First-principles data

Crystal, Space group, Method, PDOS(EF) of scandium 3d orbitals per eV per atom of Sc, PDOS(EF) of titanium 3d orbitals per eV per atom of Ti, PDOS(EF) of tin 5s orbitals per eV per atom of Sn, PDOS(EF) of tin 5p orbitals per eV per atom of Sn, PDOS(EF) of carbon 2p orbitals per eV per atom of C
monoclinic Sc4Ti2Sn3C3, No. 15, r²SCAN, 0.44, 0.64, 0.023, 0.19, 0.036